First-principles data

compound, space group, method, remark, result
Sc₃ZrCo₄, "P4/mmm, no. 123", r2SCAN, "metallic, and in good metals electrons carry most of the heat", bulk over shear modulus 1.59; longitudinal sound speed 5.79 km/s; transverse sound speed 3.39 km/s; mean sound speed 3.75 km/s; Debye temperature 446 K; minimum lattice thermal conductivity 1.1 W/(m K)
Ti₃NiRh₂GaAl₂, "Amm2, no. 38", r2SCAN, -, field gradient Vzz (Ni) 1.97 ×10²¹ V/m²; field gradient's asymmetry (Ni) 0.32; quadrupole coupling size (Ni) 7.72 MHz; highest NQR line (Ni) 3.92 MHz; field gradient Vzz (Rh) 11.6 ×10²¹ V/m²; field gradient's asymmetry (Rh) 0.26